Computed values

[PBE] ScAl3N4 (Cm): V/N = 12 Å³/atom
[PBEsol] trigonal HfZr2O6 (P-3m1): V/N = 11 Å³/atom
[PET-OMat-S (machine-learned potential)] monoclinic NaAuO2 (C2/m): V/N = 14 Å³/atom
[r2SCAN] monoclinic InGaAlP3 (Cm), external pressure of 4 GPa: V/N = 21 Å³/atom
[MACE-MPA-0 (machine-learned potential)] orthorhombic Sr3LaTaAl3O12 (Amm2), -1.6% [100] uniaxial strain: V/N = 12 Å³/atom
[PET-OMat-S (machine-learned potential)] orthorhombic CoNi3Ge2Si2 (Pmm2) (remark: doubtful): V/N = 12 Å³/atom
[SevenNet-0 (machine-learned potential)] rhombohedral ordered Sc0.8In0.2N (R-3m), (0001)-plane biaxial strain: +1.6%: V/N = 12 Å³/atom
[r2SCAN] TaNbN2 (Cm), -1% biaxial strain in the (010) plane: V/N = 13 Å³/atom
[Stillinger-Weber (force field)] trigonal ordered ZnS0.75Se0.25 (P3m1), (11-20)-plane biaxial strain: +1.5%: V/N = 21 Å³/atom
[PBE+D3(BJ)] trigonal ZrSnS3Se (P3m1), +1.5% [1-100] uniaxial strain: V/N = 23 Å³/atom
[PBE+D3(BJ)] Ge2S3Se (P3m1): V/N = 20 Å³/atom
[PBEsol] tetragonal Ta5Ti2Ru7 (P4/mmm), (001)-plane biaxial strain: +0.75%: V/N = 15 Å³/atom